Simulation summary

Calculations on a neutral vacancy on the Br sublattice (12-fold site) in layered antiperovskite Li₇O₂Br₃ (24-atom cell) with B1WC (remark: doubtful: a hybrid seldom loses a moment, so this one has probably kept a false state from its start) yield a calculated largest eigenvalue gap in the neighborhood of the Fermi level of 3.405 eV, a calculated HOMO-LUMO gap of 0.000 eV, a net spin magnetic moment per cell of 0.000 μ_B and a highest spin magnetic moment among all atomic sites of 0.000 μ_B. With DFT (r2SCAN), we obtain for TiNb3Al12 (Im-3m) a density of 4.326 g/cc, an average nearest-neighbor distance of 2.791 Å, a unit-cell parameter a of 7.933 Å, an average nearest-neighbor distance around Ti (CN = 12) of 2.788 Å and an average nearest-neighbor distance around Nb (CN = 12) of 2.810 Å. With AM05, we obtain for rhombohedral AlLaB₂O₆ (R3̄, rhombohedral) a calculated largest eigenvalue gap in the neighborhood of the Fermi level of 4.846 eV and a calculated HOMO-LUMO gap of 4.846 eV. Calculations on Si substituting for Te in Bi2O2Te (I4/mmm) (1 in 5) with DFT-PBEsol yield a substitution energy E_sub of 2.71 eV.